First-principles data

Crystal; Space group; Case; Method; Remark; Result
rock-salt PbTe; -; Te_Pb^{0}, 32-atom cell, Te-rich; revTPSS; doubtful: it includes the strain energy of another functional's geometry; defect formation enthalpy ΔH_f 1.04 eV
orthorhombic In2GaN3; Cmc21; -; PBE; -; V/N 14.5 Å3/atom
tetragonal Ni3AgIn8; P422; -; LDA; doubtful: it includes the strain energy of another functional's geometry; formation energy from the elements -0.02 eV atom⁻¹
Hg2Mg4Se3Te3; P3m1; neutral Mg-on-Hg antisite (next to 4 Te), 48-atom cell; PBEsol; -; "average outward breathing displacement of the defect's nearest neighbours -0.031 Å; displacement d_max of the most displaced host atom 0.041 Å"
PbSnO2; Imma; (110) surface, 7.9 Å film; LDA; -; ionization potential (IP) 4.92 eV
HfNbS4; -; V_Hf^{0} in a sheet, under +1% of biaxial strain in its plane, 36-atom cell, from the pure elements; PBEsol; -; defect formation enthalpy ΔH_f 5.59 eV
monoclinic InSi9C10; Pm; close pair; PBE; -; calculated energy separation between the highest filled and lowest empty states 0.000 eV
vacancy-ordered double perovskite Cs2TeCl6; Fm-3m; (111) face, 12.1 Å film; PBEsol; -; "mean nearest-neighbour distance 2.780 Å; film thickness measured between the outermost atomic centers 8.947 Å; minimum atomic pair distance r_min 2.535 Å"
GaAl2As3; Imm2; (100) surface, 12.1 Å film; PBEsol; -; ionization potential (IP) 5.22 eV
monoclinic ordered W0.5Mo0.5Si2; C2/m; (100) face, 12.2 Å film; PBE; -; calculated band-gap energy 0.00 eV
monoclinic ordered In0.8Al0.2P0.6Sb0.4; Cm; (010) face, 4.3 Å film; PBEsol; -; ionization potential (IP) 5.28 eV
monoclinic ordered Ga0.5Al0.5As; Cm; (010) face, 6.0 Å film; r2SCAN; -; "mean nearest-neighbour distance 2.429 Å; film thickness measured between the outermost atomic centers 4.425 Å; minimum atomic pair distance r_min 2.400 Å"
triclinic In2Ga4Al6As3P9; P1; -; PET-OMAD-S (machine-learned potential); -; formation energy from the elements -0.41 eV atom⁻¹
antifluorite Na2Te; -; (110) face, 15.5 Å film; LDA; doubtful: it includes the strain energy of another functional's geometry; E_surf 0.32 J/m2
laitakarite (Bi4Se3); -; V_Bi^{0} (next to 6 Se), 28-atom cell, Se-rich; r2SCAN+D3(BJ); doubtful: it includes the strain energy of another functional's geometry; defect formation enthalpy ΔH_f 0.91 eV
L10 AgSbTe2; -; -; LDA; -; density of states within about 0.4 eV of the Fermi energy 0.445 states/eV per atom
YScInN3; C2/m; -; r2SCAN; -; "unit-cell parameter a 10.43 Å; b-axis length 4.723 Å; c 6.680 Å; lattice parameter β (conventional cell) 108.6 deg"
Ni2SiO4 spinel; -; V_O^{0}, 28-atom cell, from the pure elements; PBE; -; defect formation enthalpy ΔH_f 4.58 eV
cubic perovskite CsHgF3; Pm-3m; La substituting for Hg, 1 in 7; TPSS; -; "calculated largest energy gap near the Fermi level 1.176 eV; calculated energy separation between the highest filled and lowest empty states 0.000 eV"
orthorhombic ordered KAu4Sn0.5Ge1.5; Fmm2; -; PBE; -; formation energy from the elements -0.15 eV atom⁻¹
monoclinic SnSSe; Cm; free-standing 2D crystal, 1 layer; PBE+D3(BJ); doubtful; electron affinity 5.13 eV
Li3AgBe4P4; I4mm; neutral P vacancy (site 1 of 3), 24-atom cell; PBE0; -; "calculated largest energy gap near the Fermi level 0.572 eV; calculated energy separation between the highest filled and lowest empty states 0.000 eV; total magnetic moment per cell 1 Bohr magnetons; max. atomic spin moment m_s 0.110 Bohr magnetons"
trigonal MgSn2SSe2; P-3m1; Cl_S, 1 in 4; SevenNet-l3i5 (machine-learned potential); -; substitutional energy -0.29 eV
cubic SrSi2; P4132; (001) face, 4.9 Å film; PBEsol; -; E_surf 0.92 J/m2